Computed values

compound; space group; method; rigidity modulus [GPa]; elastic modulus [GPa]
Fe2Co2BeB4; Immm; r2SCAN; 149; 365
BaDyS2; Fd-3m; PBEsol; 42; 106
NbUCsO6; P21/c, monoclinic; r2SCAN; 17; 44
NaGeI3; R3c, rhombohedral; r²SCAN+rVV10; 8; 20.3
Ni4CaB4; P42/nmc, tetragonal; r2SCAN; 71.8; 193
Sr3H3I2Br; P4/nmm, tetragonal; r²SCAN+rVV10; 17.4; 42.5
Ta4K2O11; R-3c, rhombohedral; r2SCAN; 51.6; 142
AcBO3; P63mc, hexagonal; r2SCAN; 55; 137
GaMoB; I41/amd, tetragonal; r2SCAN; 129.7; 327
Rh5Mg2SiB2; P4/mbm, tetragonal; r2SCAN; 106.6; 275
RhTmO3; Pnma, orthorhombic; r2SCAN; 79; 211
ThB6; Pm-3m, cubic; r2SCAN; 126.9; 315
CdThP2O8; P-1, triclinic; r2SCAN; 47; 127
rhombohedral ZrPbO3; R3c, rhombohedral; r2SCAN; 55; 135